Simulation summary

r2SCAN with semicore states predicts that an O atom (bonded to 2 In, 1 Ga and 1 Zn at 1.86 to 2.29 Å) in amorphous InGaZnO4 (defect-free, quenched sample 1) (remark: such values missed their lab check; a learned potential made the glass) has a nuclear quadrupole coupling constant C_Q of ¹⁷O of -2.15 MHz.